Mn4Al11 (P-1), (010) surface by RPBE -> Cl adsorption energy (RPBE) -1.28 eV
MgHgBi (Pnma), (101) surface by RPBE -> Cl adsorption energy (RPBE) -1.03 eV
Mg2Ti3CdC2 (P3m1), (0001) surface by RPBE -> Cl adsorption energy (RPBE) -1.57 eV, energy of adsorption of OH (GGA-RPBE) -1.31 eV, ΔE(*Cl) − ΔE(*OH) (GGA-RPBE) -0.26 eV
MgBi (R-3m), (0001) surface by RPBE -> Cl adsorption energy (RPBE) -0.62 eV
Mg2Si (Pnma), (100) surface by RPBE -> Cl adsorption energy (RPBE) -1.83 eV
B2 CoAl (Pm-3m), (100) surface by RPBE -> Cl adsorption energy (RPBE) -1.30 eV, energy of adsorption of OH (GGA-RPBE) -1.02 eV, ΔE(*Cl) − ΔE(*OH) (GGA-RPBE) -0.28 eV
U2OsAl3 (P6_3/mmc), (10-10)-oriented surface by RPBE -> Cl adsorption energy (RPBE) -2.07 eV, energy of adsorption of OH (GGA-RPBE) -1.34 eV, ΔE(*Cl) − ΔE(*OH) (GGA-RPBE) -0.74 eV
D022 niobium trialuminide, (1 1 2)-oriented surface by RPBE -> Cl adsorption energy (RPBE) -1.32 eV, energy of adsorption of OH (GGA-RPBE) -0.82 eV, ΔE(*Cl) − ΔE(*OH) (GGA-RPBE) -0.50 eV